[GGA-PBEsol] Mn3Ge (manganese germanide) (#194), +1.6% uniaxial strain along [1-100]: net spin moment = 1.12 μ_B/atom; vs expt.: unstrained Mn3Ge (D0_22, I4/mmm): saturation moment per atom = 0.23 μB (298 K, composition Mn3.4Ge)
[GGA-PBEsol] chromium(II) diphosphate (#14), on the lattice of Co2P2O7: net spin moment = 0.73 μ_B/atom
[MN15-L] CsIrF6 (R-3m), -0.75% uniaxial strain along [0001]: net spin moment = 0.25 μ_B/atom
[GGA-PBEsol] MgRuCo2C (P4/mmm), +3% biaxial strain in the (001) plane, other dimensions held: net spin moment = 0.39 μ_B/atom
[HSE] HfZr2VN4 (hafnium zirconium vanadium nitride) (#8): net spin moment = 0.00 μ_B/atom
[r²SCAN] intermetallic LaCo (#194) (remark: doubtful): net spin moment = 0.29 μ_B/atom
[GGA-PBEsol] intermetallic NiZn (#221), on the lattice of NiNb: net spin moment = 0.00 μ_B/atom
[r2SCAN+rVV10] D03 trimanganese silicide: net spin moment = 1.77 μ_B/atom
[GGA-PBEsol] intermetallic MnCo3Ga2 (#164), +1.2% uniaxial strain along [1-100]: net spin moment = 0.72 μ_B/atom
[HSE] intermetallic Hf3MnPd12 (#123), +1.5% shear strain between [001] and [110]: net spin moment = 0.30 μ_B/atom
[PBEsol+SOC] AgB2Cl8Ni (#164): net spin moment = 0.08 μ_B/atom
[BLYP] Mn2B2Ga (Cmmm): net spin moment = 0.14 μ_B/atom
[mBEEF] intermetallic Mn5Fe2Pt7 (#123) (remark: not the ground state): net spin moment = 2.13 μ_B/atom
[mTASK] C2N2NiSSe (#8), spins up-up-down: net spin moment = 0.10 μ_B/atom
[PBEsol+SOC] ClPrS (#129), +2.4% shear strain between [110] and [001]: net spin moment = 0.65 μ_B/atom
[GGA-PBEsol] intermetallic Co5Ni6Al (#71): net spin moment = 0.92 μ_B/atom